Calculated properties

* monoclinic HfO2 (P21/c), Zr on Hf's site next to a vacancy of O, charge -1, spin 1/2, on the O site with 4 Hf at a mean 2.20 Å, about C1 symmetry, nucleus: O with 2 Hf at 2.00 to 2.08 Å and 1 Zr at 2.12 Å, 2.12 Å from the atom with the most spin: DD-PBE0 on HSE06 geometries isotropic ¹⁷O hyperfine coupling a -0.80 MHz, axial ¹⁷O hyperfine coupling b (A∥ = a + 2b) -3.37 MHz, quadrupole coupling eQVzz/h of ¹⁷O 0.93 MHz, net spin on the atom (in its Voronoi cell) 0.051 electrons
* CuBr(110) surface, reaction Cu(hfac)* → Cu vacancy + Cu(hfac)(g) at a top Cu atom (originally bonded to 3 Br), simulation cell with a 1.78 nm² cross-section parallel to the surface: HSE06-D3(BJ)//r2SCAN+rVV10 (remark: not checked against measurements; a state may be metastable; the whole slab distorted, so it may not be the real surface) desorption energy of the etch product 2.12 eV
* loss of Cl⁻ from gaseous GaCl2(NiPr2)⁻ to give GaCl(NiPr2): ωB97M-V//ωB97X-D3(BJ) (remark: not checked against measurements) dissociation energy at 0 K 1.93 eV
* Si(111) with a monolayer of H (one on each outermost Si atom), etch step (*Si)GeHCl2 + H(g) → *Si• + GeH2Cl2(g) (H• breaking the last Ge-Si back bond, from the Ge side), computational cell spanning 1.15 nm² in the surface plane: r2SCAN+rVV10 (remark: its k-points omit Γ, so the gap may be too wide) highest occupied level of the slab (before the step, relative to vacuum) -5.54 eV, lowest unoccupied level of the slab (before the step, relative to vacuum) -4.11 eV, highest occupied level of the slab (after the step, with any gaseous product gone, relative to vacuum) -5.06 eV, lowest unoccupied level of the slab (after the step, with any gaseous product gone, relative to vacuum) -3.94 eV
* H_i near the interface of Al0.5Ga0.5N grown pseudomorphically on GaN(0001), 6.3 Å into the Al0.5Ga0.5N from interface 1, the Ga face, (0001), of GaN against Al0.5Ga0.5N, bonded to 1 Ga + 1 N at charge +1, bonded to 2 Al + 1 Ga at charge -1, Fermi level at the VBM of GaN, against H2 molecules: r2SCAN meta-GGA (remark: one site in one model; the H stays a proton, with its electrons on the stack's own atoms; not checked against measurements) formation energy (charge 0) 2.90 eV
* ZrSiO4 (I4_1/amd, #141), hydrogen–aluminum defect pair (H_i–Al_Si), charge state 0: r2SCAN meta-GGA (remark: such values missed their lab check, which had only other elements) initial-state Zr 3d binding-energy shift from the perfect crystal (one atom 2.7 Å from the defect's centre) 0.02 eV, initial-state Zr 3d binding-energy shift from the perfect crystal (one atom 3.1 Å from the defect's centre) 0.12 eV, initial-state Zr 3d binding-energy shift from the perfect crystal (one atom 3.6 Å from the defect's centre) -0.21 eV, initial-state Zr 3d binding-energy shift from the perfect crystal (one atom 3.8 Å from the defect's centre) 0.06 eV, initial-state Zr 3d binding-energy shift from the perfect crystal (one atom 4.4 Å from the defect's centre) -0.25 eV
* amorphous oxide with a metal composition of In:Ga:Zn = 3:2:1, O atom (bonded to 2 In and 1 Ga at 1.89 to 2.15 Å), defect-free quenched configuration #6: LAK on r2SCAN geometries (remark: such values missed their lab check; a learned potential made the glass) quadrupole coupling C_Q of ¹⁷O 5.06 MHz
* single Cu atom adsorbed on the Ag(111) surface at a biaxial tensile strain of 1.5%: RPBE (remark: not checked against measurements) hopping diffusion barrier in the easiest direction 0.074 eV
* amorphous Ga-Zn oxide (Ga:Zn = 5:1), Ga atom (bonded to 5 O at 1.89 to 2.08 Å), defect-free, quenched sample 8: LAK on r2SCAN geometries (remark: such values missed their lab check; a learned potential made the glass) quadrupole coupling C_Q of ⁷¹Ga 18.8 MHz
* SiCl2SiCl3* fragmentation step giving SiCl3* + SiCl2* on a Ti5Si3(0001) slab with an Si/Ti mixed termination: r2SCAN+rVV10//rev-vdW-DF2 (remark: the same calculation in rev-vdW-DF2 missed its lab check; run without spin, with rev-vdW-DF2's change with spin added; the program warned about an electronic state) activation barrier from the adsorbed reactant 0.41 eV
* diamond (C), tin–vacancy pair (V_C–Sn_C), charge 0, spin 1, about D3d symmetry, nucleus: Sn with 6 C at 2.09 Å, part of the defect, 2.09 Å from the atom with the most spin: r2SCAN on HSE06 geometries (remark: the isotropic part lacks core polarization) isotropic ¹¹⁹Sn hyperfine coupling a 1116 MHz, axial ¹¹⁹Sn hyperfine coupling b (A∥ = a + 2b) -13.2 MHz
* gas-phase Ta(CH3O)5 + OH abstraction product complex before separation into Ta(CH3O)4(HCHO) and H2O, multiplicity = 2: ωB97X-D3(BJ) C-H distance (bond that the reaction breaks) 2.10 Å, C-H Mayer bond order (bond that the reaction breaks) 0.16, O-H distance (bond that the reaction forms) 0.98 Å, O-H Mayer bond order (bond that the reaction forms) 0.90
* CF2 adsorption on the bare tetragonal-phase SrTiO3(001) slab, TiO2 termination, undissociated, 0.83 molecules/nm²: rev-vdW-DF2//r2SCAN+rVV10 (remark: not checked against measurements; the real surface's reconstruction is left out; at best metastable, as a reacted form is lower in r2SCAN+rVV10) adsorption energy (negative if bound) -1.99 eV
* Re₁ on the siloxane-bridged α-quartz SiO2(0001) surface: rev-vdW-DF2 (remark: the same calculation in r2SCAN+rVV10 missed its lab check on barriers; the search for paths was incomplete; the adatom is metastable, as it's lower once it enters or rearranges the surface; a saddle lies slightly off the traced path) hopping diffusion barrier in the easiest direction 0.026 eV
* polar orthorhombic (Pca21) ZrO2 with Sc on 12.5% of the cation sites and compensating vacancies on 3.12% of the O sites, (111) film at 0% biaxial strain, one quasi-random Zr28Sc4O62 cell, uniform polarization reversal with the polar and spacer layers swapping roles: r2SCAN+rVV10 (remark: the polar phase is strongly distorted) mean travel of the anions relative to the cations 0.424 Å, effective charge of an anion over its travel -1.97 e
* ligand-exchange pathway from BBr3 + AlI3 to BBr2I + AlBrI2 in the gas phase: PW6B95-D3(BJ)//ωB97X-D3(BJ) (remark: not checked against measurements) transition-state enthalpy at 298 K (relative to the separated reactants, singlet path, step 1 of 2) -24.6 kJ/mol
* the reaction H2* → 2 H* on Si-terminated tetragonal WSi2(112) precovered with 9.6 H per nm², 1.24 nm² cell: RPBE//rev-vdW-DF2 (remark: not checked against measurements; the layer rearranges into a higher form than its reference, and a lower one may exist) reaction energy (each species adsorbed separately) 0.29 eV
* PtAl (P213), free-standing 2.1 nm diameter [100] nanowire, 116 atoms per repeat, as Al58Pt58: r2SCAN meta-GGA share of the bulk's bonds lost in the ideal cut (bonds of up to 3.12 Å) 13 %, share of undercoordinated atoms in the ideal cut 41 %
* zinc-blende CdTe (F-43m, #216), hydrogen–chlorine defect pair (H_i–Cl_Te), charge 0, Cs symmetry, atom: the defect's H, with 2 Cd as neighbours: r2SCAN meta-GGA bond angle Cd-H-Cd 174 degrees
* amorphous oxide with a metal composition of In:Ga:Zn = 2:1:1, O atom (neighbours Ga at 1.86 Å (which has 4 O), Zn at 1.92 Å (4 O), In at 2.14 Å (6 O)), sample 6, generated by quenching, no defect introduced, smeared by 1 eV, energy axis anchored to the peak position measured for ZnO: LAK with a full core hole on r2SCAN geometries (remark: such values missed their lab check; a learned potential made the glass) onset of the O K-edge absorption (where the cross-section reaches 0.25 Mb) 531.87 eV, centroid of the O K-edge absorption (over 528 to 548 eV) 538.43 eV, peak energy of the O K-edge absorption (1st of 3 peaks) 533.4 eV, peak energy of the O K-edge absorption (2nd of 3 peaks) 535.8 eV, peak energy of the O K-edge absorption (3rd of 3 peaks) 537.6 eV
* elementary step *CH3N → *CH3 + *N over Sc/Si-terminated ScSi(010) (lattice parameters ordered c < a < b): rev-vdW-DF2 (remark: this method missed its lab check) activation barrier from the adsorbed reactant 1.49 eV
* RuTi (Pm-3m, #221), N at a vacancy trap on the Ru sublattice, relative to the vacancy-free host, N adjacent to 1 Ru and 4 Ti, NH3 as N source and H2 as by-product, pure Ru as reservoir for the removed Ru: r2SCAN+rVV10 on rescaled r2SCAN geometries (remark: not checked against measurements) solution energy (without zero-point energy) 1.91 eV, solution energy (with zero-point energy from r2SCAN) 1.49 eV
* 4H-SiC, sulfur–magnesium defect pair (S_C–Mg_Si), 4H, q = 0, Si site with 4 C at 1.88–1.89 Å and C site with 4 Si at 1.89 Å: r2SCAN meta-GGA Bader charge of Si (one atom 4.4 Å from the defect's centre) 2.73 e
* interstitial carbon near the interface between nitrided SiO2 and 4H-SiC(11-20), 2.3 Å into the 4H-SiC from interface 2, bonded to 1 C + 1 N + 1 Si at charge +2, bonded to 4 Si at charge -1: r2SCAN meta-GGA (remark: one site in one model; shallow levels aren't counted; the defect moves or rebonds away from this site; its depth differs with its charge) stable charge with the Fermi level at the VBM of 4H-SiC 1 e, stable charge with the Fermi level at the CBM of 4H-SiC -1 e
* monoclinic ZrO2 (P21/c), C on O's site next to N on O's site, charge +2, spin 1/2, on the O site with 3 Zr at a mean 2.09 Å and the O site with 3 Zr at a mean 2.09 Å, about C1 symmetry, nucleus: N with 1 C at 1.23 Å and 3 Zr at 2.28 to 2.66 Å, part of the defect, 1.23 Å from the atom with the most spin: PBEsol on HSE06 geometries isotropic ¹⁴N hyperfine coupling a -1.31 MHz, axial ¹⁴N hyperfine coupling b (A∥ = a + 2b) 8.61 MHz, quadrupole coupling eQVzz/h of ¹⁴N 2.06 MHz, net spin on the atom (in its Voronoi cell) 0.186 electrons
* subsurface interstitial O beneath the ferromagnetic Ni(100) surface, 1.8 O atoms/nm², lowest-energy site 2.15–4.3 Å below the surface: r2SCAN+rVV10 on rescaled rev-vdW-DF2 geometries (remark: the same calculation in rev-vdW-DF2 missed its lab check on pure metals) absorption energy (O taken from gaseous H2O minus H2, negative if exothermic) 2.67 eV, energy relative to O on the surface 3.30 eV
* Si0.5Ge0.5(100), with OH on each dimer's Si and H on its Ge, on alternate sides of the row, band of the Si-O stretch of OH bonded to Si (mixed with the bend of OH bonded to Si; motion of the slab's own bonds; 2 modes per cell) at the reacting site after the step O-H* + SiMe3(NMe2) → O-SiMe3* + HNMe2, 1.2 nm² cell: rev-vdW-DF2 (remark: one random arrangement of the alloy; the product may have lower forms) harmonic wavenumber (intensity-weighted mean) 775 cm-1
* Mo (Im-3m, #229), decohesion at a (100) layer of iron atoms substituting for molybdenum, iron sheet concentration 2.52/nm², equivalent to 1 in every 4 primitive planar cells, neutral supercell, split at an interlayer distance of 1.58 Å: r2SCAN meta-GGA (remark: r2SCAN probably overstates the clean faces' magnetism) rigid separation energy (at a rigid opening of 0.25 Å) 0.407 J/m², rigid separation energy (at a rigid opening of 0.45 Å) 1.105 J/m², rigid separation energy (at a rigid opening of 0.65 Å) 1.920 J/m², rigid separation energy (at a rigid opening of 0.9 Å) 2.927 J/m², rigid separation energy (at a rigid opening of 1.4 Å) 4.567 J/m², rigid separation energy (rigidly separated, far apart) 7.153 J/m²
* gaseous Mg(OiPr)2, name: diisopropoxomagnesium: r2SCAN-D4//ωB97X-D3(BJ) (remark: not checked against measurements) adiabatic electron affinity 0.59 eV, anion vertical detachment energy 1.44 eV
* reaction Mo((CH3)3CN)2* → Mo((CH3)3CN)* + (CH3)3CN* on Mo/N-terminated β-Mo2N(001): RPBE//rev-vdW-DF2 (remark: the program warned about an electronic state) activation barrier from the adsorbed reactant 1.78 eV
* NiSi (Pnma, #62), beryllium replacing nickel (Be_Ni): RPBE on r2SCAN geometries (remark: not checked against measurements) solution energy (against bulk Be and bulk Ni) 1.84 eV
* the gas-phase protolysis SiCl(CH3)3 + PH3 → CH3Si(CH3)2PH2 + HCl: ωB97X-D3(BJ) reaction entropy at 298 K and 1 bar 5.1 J/(mol K), zero-point contribution to the reaction enthalpy -2.6 kJ/mol